Relaxed structures from a DFT study of V on Si's site at the Si core of the Frank partial of vacancy type in SiC (P63mc)

They can include metastable forms and reference structures, such as a clean host or a free molecule. Learned potentials proposed many of the starting structures, and made any amorphous part.

The defect in the perfect supercell (C384Si383V, charge +1), relaxed in r2SCAN:
768
Lattice="15.992 -20.1532 0 15.992 20.1532 0 0 0 12.3107" pbc="T T T"
C 15.992 -18.263 0
Si 17.795 -17.634 0
C 17.769 -15.745 0
Si 15.992 -15.117 0
C 10.661 -13.228 0
C 15.992 -13.232 0
C 21.323 -13.227 0
Si 14.215 -12.596 0
Si 19.547 -12.596 0
C 8.885 -10.702 0
C 14.215 -10.704 0
C 19.546 -10.703 0
Si 10.661 -10.078 0
Si 15.992 -10.078 0
Si 21.323 -10.078 0
C 10.662 -8.19 0
C 15.992 -8.191 0
C 21.322 -8.19 0
Si 7.109 -7.559 0
Si 12.439 -7.558 0
Si 17.769 -7.558 0
Si 23.099 -7.559 0
C 7.108 -5.664 0
C 12.439 -5.664 0
C 17.769 -5.664 0
C 23.099 -5.664 0
Si 5.334 -5.042 0
Si 10.663 -5.04 0
Si 15.992 -5.04 0
Si 21.321 -5.04 0
Si 26.65 -5.042 0
C 5.333 -3.152 0
C 10.662 -3.151 0
C 15.992 -3.152 0
C 21.322 -3.151 0
C 26.652 -3.151 0
Si 3.561 -2.524 0
Si 8.888 -2.52 0
Si 14.216 -2.52 0
Si 19.544 -2.52 0
Si 24.872 -2.521 0
C 3.561 -0.627 0
C 8.886 -0.625 0
C 14.215 -0.625 0
C 19.545 -0.625 0
C 24.875 -0.625 0
C 30.159 -0.639 0
Si 5.345 0 0
Si 10.665 -0.001 0
Si 15.992 -0.001 0
Si 21.32 -0.001 0
Si 26.646 0.001 0
C 5.334 1.888 0
C 10.663 1.887 0
C 15.992 1.887 0
C 21.322 1.887 0
C 26.651 1.887 0
Si 7.114 2.52 0
Si 12.44 2.519 0
Si 17.768 2.518 0
Si 23.096 2.519 0
Si 28.422 2.522 0
C 7.109 4.414 0
C 12.439 4.413 0
C 17.769 4.413 0
C 23.099 4.413 0
C 28.429 4.412 0
Si 5.335 5.04 0
Si 10.663 5.037 0
Si 15.992 5.037 0
Si 21.321 5.037 0
Si 26.649 5.039 0
C 10.662 6.926 0
C 15.992 6.926 0
C 21.322 6.926 0
Si 8.886 7.557 0
Si 14.215 7.556 0
Si 19.545 7.556 0
Si 24.875 7.557 0
C 8.884 9.451 0
C 14.215 9.452 0
C 19.546 9.452 0
Si 10.661 10.074 0
Si 15.992 10.073 0
Si 21.323 10.074 0
C 10.661 11.964 0
C 15.992 11.964 0
C 21.323 11.964 0
Si 12.437 12.592 0
Si 17.77 12.59 0
C 12.437 14.489 0
C 17.77 14.49 0
Si 15.992 15.1 0
C 15.992 17.007 0
Si 14.204 17.606 0
V 15.992 20.112 0
C 15.103 -15.745 1.539
Si 13.322 -15.114 1.539
Si 18.661 -15.115 1.542
C 13.327 -13.229 1.539
C 18.657 -13.23 1.538
Si 11.548 -12.596 1.539
Si 16.881 -12.596 1.539
C 11.55 -10.703 1.539
C 16.88 -10.704 1.538
C 22.211 -10.702 1.539
Si 7.996 -10.078 1.539
Si 13.327 -10.078 1.539
Si 18.657 -10.078 1.539
C 7.996 -8.189 1.539
C 13.327 -8.19 1.539
C 18.657 -8.19 1.539
C 23.988 -8.189 1.539
Si 9.774 -7.559 1.539
Si 15.104 -7.558 1.539
Si 20.434 -7.559 1.539
Si 25.764 -7.56 1.539
C 9.774 -5.664 1.539
C 15.104 -5.664 1.539
C 20.434 -5.664 1.539
C 25.764 -5.664 1.539
Si 7.998 -5.041 1.539
Si 13.327 -5.04 1.539
Si 18.657 -5.04 1.539
Si 23.986 -5.041 1.539
C 2.669 -3.152 1.539
C 7.997 -3.151 1.539
C 13.327 -3.151 1.539
C 18.657 -3.152 1.539
C 23.987 -3.151 1.539
C 29.317 -3.151 1.542
Si 6.224 -2.521 1.54
Si 11.552 -2.52 1.539
Si 16.88 -2.52 1.539
Si 22.208 -2.52 1.539
Si 27.535 -2.523 1.54
C 6.223 -0.625 1.54
C 11.551 -0.625 1.539
C 16.88 -0.625 1.539
C 22.21 -0.625 1.539
C 27.536 -0.626 1.541
Si 2.698 0.009 1.541
Si 8.002 -0.001 1.539
Si 13.328 -0.001 1.539
Si 18.656 -0.001 1.539
Si 23.984 -0.001 1.539
C 2.671 1.888 1.542
C 7.998 1.887 1.539
C 13.327 1.887 1.539
C 18.657 1.887 1.539
C 23.986 1.887 1.539
C 29.313 1.888 1.541
Si 4.454 2.524 1.541
Si 9.777 2.519 1.539
Si 15.104 2.518 1.539
Si 20.432 2.519 1.539
Si 25.759 2.52 1.54
C 4.444 4.414 1.539
C 9.774 4.413 1.539
C 15.104 4.413 1.539
C 20.434 4.413 1.539
C 25.764 4.413 1.539
Si 7.999 5.038 1.539
Si 13.327 5.037 1.539
Si 18.657 5.037 1.539
Si 23.985 5.038 1.539
C 7.997 6.926 1.539
C 13.327 6.926 1.539
C 18.657 6.926 1.539
C 23.988 6.926 1.539
Si 6.221 7.558 1.539
Si 11.55 7.556 1.539
Si 16.88 7.556 1.539
Si 22.21 7.557 1.539
C 11.55 9.452 1.539
C 16.881 9.452 1.539
C 22.211 9.452 1.539
Si 7.996 10.075 1.539
Si 13.326 10.073 1.539
Si 18.658 10.073 1.539
C 13.326 11.964 1.539
C 18.658 11.964 1.539
Si 15.103 12.59 1.539
Si 20.436 12.592 1.539
C 15.103 14.49 1.539
C 20.435 14.49 1.539
Si 13.324 15.106 1.54
Si 18.66 15.106 1.54
Si 16.887 17.606 1.548
Si 15.09 -17.634 1.56
C 0.913 -0.639 1.581
Si 29.299 0.009 1.564
C 15.992 -18.265 3.083
Si 17.773 -17.631 3.083
C 17.769 -15.741 3.078
Si 15.994 -15.114 3.08
C 10.661 -13.227 3.078
C 15.992 -13.229 3.077
C 21.323 -13.227 3.078
Si 14.214 -12.595 3.078
Si 19.547 -12.596 3.078
C 8.884 -10.702 3.078
C 14.215 -10.703 3.078
C 19.546 -10.703 3.077
Si 10.661 -10.078 3.078
Si 15.992 -10.078 3.077
Si 21.323 -10.078 3.078
C 10.662 -8.19 3.078
C 15.992 -8.19 3.078
C 21.322 -8.19 3.078
Si 7.109 -7.559 3.078
Si 12.439 -7.558 3.078
Si 17.769 -7.558 3.078
Si 23.099 -7.559 3.078
C 7.108 -5.664 3.078
C 12.439 -5.664 3.078
C 17.769 -5.664 3.078
C 23.099 -5.664 3.078
Si 5.334 -5.042 3.079
Si 10.663 -5.04 3.078
Si 15.992 -5.04 3.078
Si 21.321 -5.04 3.078
Si 26.65 -5.042 3.078
C 5.332 -3.151 3.078
C 10.662 -3.151 3.078
C 15.992 -3.152 3.078
C 21.322 -3.151 3.078
C 26.652 -3.151 3.078
Si 3.56 -2.523 3.081
Si 8.887 -2.52 3.078
Si 14.216 -2.52 3.078
Si 19.544 -2.52 3.078
Si 24.872 -2.521 3.078
C 3.56 -0.626 3.081
C 8.886 -0.625 3.078
C 14.216 -0.625 3.078
C 19.545 -0.625 3.078
C 24.874 -0.626 3.078
C 30.204 -0.627 3.082
Si 5.342 0.001 3.079
Si 10.665 -0.001 3.078
Si 15.992 -0.001 3.078
Si 21.32 -0.001 3.078
Si 26.644 0.001 3.083
Si 31.97 0.009 3.104
C 5.334 1.888 3.079
C 10.662 1.887 3.078
C 15.992 1.887 3.078
C 21.322 1.887 3.078
C 26.65 1.888 3.079
Si 7.113 2.52 3.078
Si 12.44 2.519 3.078
Si 17.768 2.518 3.078
Si 23.096 2.519 3.078
Si 28.421 2.524 3.084
C 7.109 4.413 3.078
C 12.439 4.413 3.078
C 17.769 4.413 3.078
C 23.099 4.413 3.078
C 28.429 4.414 3.078
Si 5.334 5.039 3.079
Si 10.663 5.037 3.078
Si 15.992 5.037 3.078
Si 21.321 5.037 3.078
Si 26.649 5.04 3.078
C 10.662 6.926 3.078
C 15.992 6.926 3.078
C 21.322 6.926 3.078
Si 8.886 7.557 3.078
Si 14.215 7.556 3.078
Si 19.545 7.556 3.078
Si 24.875 7.558 3.078
C 8.884 9.451 3.078
C 14.215 9.452 3.078
C 19.546 9.452 3.078
Si 10.661 10.074 3.078
Si 15.992 10.073 3.078
Si 21.323 10.074 3.078
C 10.661 11.964 3.078
C 15.992 11.964 3.078
C 21.323 11.964 3.078
Si 12.437 12.592 3.078
Si 17.77 12.591 3.078
C 12.437 14.49 3.078
C 17.769 14.489 3.078
Si 15.992 15.105 3.08
C 15.99 17.001 3.08
Si 14.211 17.629 3.082
Si 15.099 -17.628 4.623
C 15.102 -15.739 4.617
Si 13.324 -15.112 4.617
Si 18.66 -15.114 4.618
C 13.326 -13.227 4.617
C 18.657 -13.228 4.616
Si 11.548 -12.595 4.617
Si 16.881 -12.595 4.617
C 11.55 -10.702 4.617
C 16.88 -10.703 4.616
C 22.211 -10.702 4.616
Si 7.996 -10.078 4.617
Si 13.326 -10.077 4.616
Si 18.657 -10.078 4.616
C 7.996 -8.189 4.617
C 13.327 -8.19 4.616
C 18.657 -8.19 4.616
C 23.988 -8.189 4.617
Si 9.774 -7.559 4.616
Si 15.104 -7.558 4.616
Si 20.434 -7.558 4.616
Si 25.764 -7.56 4.617
C 9.774 -5.664 4.616
C 15.104 -5.664 4.616
C 20.434 -5.664 4.616
C 25.764 -5.664 4.617
Si 7.998 -5.041 4.617
Si 13.327 -5.04 4.616
Si 18.657 -5.04 4.616
Si 23.986 -5.041 4.617
C 2.666 -3.151 4.617
C 7.997 -3.151 4.617
C 13.327 -3.151 4.616
C 18.657 -3.151 4.616
C 23.987 -3.151 4.617
C 29.317 -3.152 4.617
Si 6.223 -2.521 4.617
Si 11.552 -2.52 4.617
Si 16.88 -2.52 4.616
Si 22.208 -2.52 4.617
Si 27.538 -2.522 4.617
C 0.89 -0.626 4.621
C 6.221 -0.626 4.617
C 11.551 -0.625 4.617
C 16.88 -0.625 4.616
C 22.209 -0.626 4.616
C 27.539 -0.625 4.617
Si 2.67 0.001 4.619
Si 8.001 -0.001 4.617
Si 13.328 -0.001 4.617
Si 18.656 -0.001 4.616
Si 23.983 -0.001 4.617
Si 29.309 0.001 4.624
C 2.666 1.887 4.617
C 7.998 1.887 4.617
C 13.327 1.887 4.617
C 18.657 1.887 4.616
C 23.986 1.887 4.617
C 29.317 1.888 4.617
Si 4.447 2.521 4.617
Si 9.776 2.519 4.617
Si 15.104 2.518 4.616
Si 20.432 2.519 4.616
Si 25.759 2.521 4.618
C 4.443 4.413 4.617
C 9.774 4.413 4.617
C 15.104 4.413 4.616
C 20.434 4.413 4.616
C 25.764 4.414 4.617
Si 7.999 5.038 4.617
Si 13.327 5.037 4.617
Si 18.657 5.037 4.616
Si 23.985 5.038 4.617
C 7.996 6.926 4.617
C 13.327 6.926 4.617
C 18.657 6.926 4.616
C 23.988 6.926 4.616
Si 6.221 7.558 4.617
Si 11.55 7.556 4.617
Si 16.88 7.556 4.617
Si 22.21 7.557 4.617
C 11.55 9.452 4.617
C 16.881 9.452 4.617
C 22.211 9.452 4.617
Si 7.996 10.075 4.617
Si 13.326 10.074 4.617
Si 18.657 10.074 4.617
C 13.326 11.964 4.617
C 18.658 11.964 4.617
Si 15.103 12.592 4.617
Si 20.435 12.593 4.617
C 15.103 14.49 4.617
C 20.435 14.49 4.617
Si 13.325 15.11 4.617
Si 18.659 15.11 4.617
Si 16.883 17.63 4.62
Si 15.987 -20.151 6.155
C 15.992 -18.265 6.155
Si 17.77 -17.632 6.155
C 17.769 -15.74 6.155
Si 15.993 -15.112 6.155
C 10.661 -13.227 6.155
C 15.992 -13.227 6.155
C 21.323 -13.228 6.155
Si 14.214 -12.594 6.155
Si 19.547 -12.595 6.155
C 8.884 -10.701 6.155
C 14.215 -10.702 6.155
C 19.546 -10.702 6.155
Si 10.661 -10.077 6.155
Si 15.992 -10.077 6.155
Si 21.323 -10.078 6.155
C 10.662 -8.189 6.155
C 15.992 -8.19 6.155
C 21.322 -8.19 6.155
Si 7.109 -7.559 6.155
Si 12.439 -7.558 6.155
Si 17.769 -7.558 6.155
Si 23.099 -7.559 6.155
C 7.108 -5.664 6.155
C 12.439 -5.664 6.155
C 17.769 -5.664 6.155
C 23.099 -5.664 6.155
Si 5.333 -5.041 6.155
Si 10.663 -5.04 6.155
Si 15.992 -5.04 6.155
Si 21.321 -5.04 6.155
Si 26.651 -5.042 6.155
C 5.332 -3.151 6.155
C 10.662 -3.151 6.155
C 15.992 -3.152 6.155
C 21.322 -3.151 6.155
C 26.652 -3.151 6.155
Si 3.558 -2.522 6.155
Si 8.887 -2.521 6.155
Si 14.216 -2.52 6.155
Si 19.544 -2.52 6.155
Si 24.873 -2.521 6.155
C 3.555 -0.626 6.155
C 8.886 -0.625 6.155
C 14.216 -0.625 6.155
C 19.545 -0.625 6.155
C 24.874 -0.625 6.155
C 30.206 -0.625 6.155
Si 5.335 -0.001 6.155
Si 10.664 -0.001 6.155
Si 15.992 -0.001 6.155
Si 21.32 -0.001 6.155
Si 26.646 0 6.155
C 5.332 1.887 6.155
C 10.663 1.887 6.155
C 15.992 1.887 6.155
C 21.321 1.887 6.155
C 26.651 1.888 6.155
Si 7.112 2.519 6.155
Si 12.44 2.519 6.155
Si 17.768 2.518 6.155
Si 23.096 2.519 6.155
Si 28.424 2.522 6.155
C 7.108 4.413 6.155
C 12.439 4.413 6.155
C 17.769 4.413 6.155
C 23.099 4.414 6.155
C 28.429 4.414 6.155
Si 5.334 5.039 6.155
Si 10.663 5.037 6.155
Si 15.992 5.037 6.155
Si 21.321 5.037 6.155
Si 26.65 5.039 6.155
C 10.662 6.926 6.155
C 15.992 6.926 6.155
C 21.322 6.926 6.155
Si 8.886 7.557 6.155
Si 14.215 7.556 6.155
Si 19.545 7.556 6.155
Si 24.875 7.558 6.155
C 8.884 9.451 6.155
C 14.215 9.452 6.155
C 19.546 9.452 6.155
Si 10.661 10.074 6.155
Si 15.992 10.073 6.155
Si 21.323 10.075 6.155
C 10.661 11.964 6.155
C 15.992 11.964 6.155
C 21.323 11.964 6.155
Si 12.437 12.593 6.155
Si 17.769 12.593 6.155
C 12.437 14.489 6.155
C 17.769 14.49 6.155
Si 15.992 15.11 6.155
C 15.991 17.002 6.155
Si 14.213 17.631 6.155
Si 15.099 -17.628 7.688
C 15.102 -15.739 7.693
Si 13.324 -15.112 7.693
Si 18.66 -15.114 7.693
C 13.326 -13.227 7.694
C 18.657 -13.228 7.694
Si 11.548 -12.595 7.694
Si 16.881 -12.595 7.694
C 11.55 -10.702 7.694
C 16.88 -10.703 7.694
C 22.211 -10.702 7.694
Si 7.996 -10.078 7.694
Si 13.326 -10.077 7.694
Si 18.657 -10.078 7.694
C 7.996 -8.189 7.694
C 13.327 -8.19 7.694
C 18.657 -8.19 7.694
C 23.988 -8.189 7.694
Si 9.774 -7.559 7.694
Si 15.104 -7.558 7.694
Si 20.434 -7.558 7.694
Si 25.764 -7.56 7.694
C 9.774 -5.664 7.694
C 15.104 -5.664 7.694
C 20.434 -5.664 7.694
C 25.764 -5.664 7.694
Si 7.998 -5.041 7.694
Si 13.327 -5.04 7.694
Si 18.657 -5.04 7.694
Si 23.986 -5.041 7.694
C 2.666 -3.151 7.694
C 7.997 -3.151 7.694
C 13.327 -3.151 7.694
C 18.657 -3.151 7.694
C 23.987 -3.151 7.694
C 29.317 -3.152 7.694
Si 6.223 -2.521 7.693
Si 11.552 -2.52 7.694
Si 16.88 -2.52 7.694
Si 22.208 -2.52 7.694
Si 27.538 -2.521 7.693
C 0.89 -0.626 7.69
C 6.221 -0.626 7.693
C 11.551 -0.625 7.694
C 16.88 -0.625 7.694
C 22.209 -0.626 7.694
C 27.539 -0.625 7.693
Si 2.67 0.001 7.691
Si 8.001 -0.001 7.694
Si 13.328 -0.001 7.694
Si 18.656 -0.001 7.694
Si 23.983 -0.001 7.693
Si 29.31 0.001 7.687
C 2.666 1.887 7.694
C 7.998 1.887 7.694
C 13.327 1.887 7.694
C 18.657 1.887 7.694
C 23.986 1.887 7.694
C 29.317 1.888 7.693
Si 4.447 2.521 7.693
Si 9.776 2.519 7.694
Si 15.104 2.518 7.694
Si 20.432 2.519 7.694
Si 25.759 2.521 7.693
C 4.443 4.413 7.694
C 9.774 4.413 7.694
C 15.104 4.413 7.694
C 20.434 4.413 7.694
C 25.764 4.414 7.694
Si 7.999 5.038 7.694
Si 13.327 5.037 7.694
Si 18.657 5.037 7.694
Si 23.985 5.038 7.694
C 7.996 6.926 7.694
C 13.327 6.926 7.694
C 18.657 6.926 7.694
C 23.988 6.926 7.694
Si 6.221 7.558 7.694
Si 11.55 7.556 7.694
Si 16.88 7.556 7.694
Si 22.21 7.557 7.694
C 11.55 9.452 7.694
C 16.881 9.452 7.694
C 22.211 9.452 7.694
Si 7.996 10.075 7.694
Si 13.326 10.074 7.694
Si 18.657 10.074 7.694
C 13.326 11.964 7.694
C 18.658 11.964 7.694
Si 15.103 12.592 7.694
Si 20.435 12.593 7.694
C 15.103 14.49 7.694
C 20.435 14.49 7.694
Si 13.325 15.11 7.693
Si 18.659 15.11 7.693
Si 16.883 17.63 7.691
C 15.992 -18.265 9.228
Si 17.773 -17.631 9.228
C 17.769 -15.741 9.233
Si 15.994 -15.114 9.23
C 10.661 -13.227 9.233
C 15.992 -13.229 9.234
C 21.323 -13.227 9.233
Si 14.214 -12.595 9.233
Si 19.547 -12.596 9.233
C 8.884 -10.702 9.233
C 14.215 -10.703 9.233
C 19.546 -10.703 9.233
Si 10.661 -10.078 9.233
Si 15.992 -10.078 9.233
Si 21.323 -10.078 9.233
C 10.662 -8.19 9.233
C 15.992 -8.19 9.233
C 21.322 -8.19 9.233
Si 7.109 -7.559 9.233
Si 12.439 -7.558 9.233
Si 17.769 -7.558 9.233
Si 23.099 -7.559 9.233
C 7.108 -5.664 9.233
C 12.439 -5.664 9.233
C 17.769 -5.664 9.233
C 23.099 -5.664 9.233
Si 5.333 -5.042 9.232
Si 10.663 -5.04 9.233
Si 15.992 -5.04 9.233
Si 21.321 -5.04 9.233
Si 26.65 -5.042 9.233
C 5.332 -3.151 9.233
C 10.662 -3.151 9.233
C 15.992 -3.152 9.233
C 21.322 -3.151 9.233
C 26.652 -3.151 9.232
Si 3.559 -2.523 9.23
Si 8.887 -2.52 9.233
Si 14.216 -2.52 9.233
Si 19.544 -2.52 9.233
Si 24.872 -2.521 9.233
C 3.56 -0.626 9.23
C 8.886 -0.625 9.233
C 14.216 -0.625 9.233
C 19.545 -0.625 9.233
C 24.874 -0.626 9.233
C 30.204 -0.627 9.228
Si 5.342 0.001 9.231
Si 10.665 -0.001 9.233
Si 15.992 -0.001 9.233
Si 21.32 -0.001 9.233
Si 26.644 0.001 9.228
Si 31.97 0.009 9.207
C 5.334 1.888 9.232
C 10.662 1.887 9.233
C 15.992 1.887 9.233
C 21.322 1.887 9.233
C 26.65 1.888 9.232
Si 7.113 2.52 9.232
Si 12.44 2.519 9.233
Si 17.768 2.518 9.233
Si 23.096 2.519 9.233
Si 28.421 2.524 9.226
C 7.109 4.413 9.233
C 12.439 4.413 9.233
C 17.769 4.413 9.233
C 23.099 4.413 9.233
C 28.429 4.414 9.232
Si 5.334 5.039 9.232
Si 10.663 5.037 9.233
Si 15.992 5.037 9.233
Si 21.321 5.037 9.233
Si 26.649 5.04 9.232
C 10.662 6.926 9.233
C 15.992 6.926 9.233
C 21.322 6.926 9.233
Si 8.886 7.557 9.233
Si 14.215 7.556 9.233
Si 19.545 7.556 9.233
Si 24.875 7.558 9.233
C 8.884 9.451 9.233
C 14.215 9.452 9.233
C 19.546 9.452 9.233
Si 10.661 10.074 9.233
Si 15.992 10.073 9.233
Si 21.323 10.074 9.233
C 10.661 11.964 9.233
C 15.992 11.964 9.233
C 21.323 11.964 9.233
Si 12.437 12.592 9.233
Si 17.77 12.592 9.232
C 12.437 14.49 9.232
C 17.769 14.49 9.233
Si 15.992 15.106 9.231
C 15.99 17.002 9.231
Si 14.211 17.629 9.229
C 0.913 -0.639 10.73
Si 29.299 0.009 10.747
Si 15.09 -17.634 10.751
C 15.103 -15.745 10.772
Si 13.322 -15.114 10.771
Si 18.661 -15.115 10.769
C 13.327 -13.229 10.772
C 18.657 -13.23 10.772
Si 11.548 -12.596 10.772
Si 16.881 -12.596 10.772
C 11.55 -10.703 10.772
C 16.88 -10.704 10.772
C 22.211 -10.702 10.772
Si 7.996 -10.078 10.772
Si 13.327 -10.078 10.772
Si 18.657 -10.078 10.772
C 7.996 -8.189 10.772
C 13.327 -8.19 10.772
C 18.657 -8.19 10.772
C 23.988 -8.189 10.772
Si 9.774 -7.559 10.772
Si 15.104 -7.558 10.772
Si 20.434 -7.559 10.772
Si 25.764 -7.56 10.772
C 9.774 -5.664 10.772
C 15.104 -5.664 10.772
C 20.434 -5.664 10.772
C 25.764 -5.663 10.772
Si 7.998 -5.041 10.772
Si 13.327 -5.04 10.772
Si 18.657 -5.04 10.772
Si 23.986 -5.041 10.772
C 2.669 -3.151 10.772
C 7.997 -3.151 10.772
C 13.327 -3.151 10.772
C 18.657 -3.151 10.772
C 23.987 -3.151 10.772
C 29.317 -3.151 10.769
Si 6.224 -2.521 10.771
Si 11.552 -2.52 10.772
Si 16.88 -2.52 10.772
Si 22.208 -2.52 10.772
Si 27.535 -2.523 10.771
C 6.223 -0.625 10.771
C 11.551 -0.625 10.772
C 16.88 -0.625 10.772
C 22.21 -0.625 10.772
C 27.535 -0.626 10.77
Si 2.698 0.009 10.77
Si 8.002 -0.001 10.771
Si 13.328 -0.001 10.772
Si 18.656 -0.001 10.772
Si 23.984 -0.001 10.772
C 2.671 1.888 10.769
C 7.998 1.887 10.771
C 13.327 1.887 10.772
C 18.657 1.887 10.772
C 23.986 1.887 10.772
C 29.313 1.888 10.769
Si 4.454 2.524 10.77
Si 9.777 2.519 10.772
Si 15.104 2.518 10.772
Si 20.432 2.519 10.772
Si 25.759 2.52 10.771
C 4.444 4.414 10.772
C 9.774 4.413 10.772
C 15.104 4.413 10.772
C 20.434 4.413 10.772
C 25.764 4.413 10.772
Si 7.999 5.038 10.771
Si 13.327 5.037 10.772
Si 18.657 5.037 10.772
Si 23.985 5.038 10.772
C 7.997 6.926 10.772
C 13.327 6.926 10.772
C 18.657 6.926 10.772
C 23.988 6.926 10.772
Si 6.221 7.558 10.772
Si 11.55 7.556 10.772
Si 16.88 7.556 10.772
Si 22.21 7.557 10.772
C 11.55 9.452 10.772
C 16.881 9.452 10.772
C 22.211 9.452 10.772
Si 7.996 10.075 10.772
Si 13.326 10.073 10.772
Si 18.658 10.073 10.772
C 13.326 11.964 10.772
C 18.658 11.964 10.772
Si 15.103 12.59 10.771
Si 20.436 12.592 10.772
C 15.103 14.49 10.771
C 20.435 14.49 10.772
Si 13.324 15.106 10.771
Si 18.66 15.106 10.771
Si 16.887 17.606 10.763
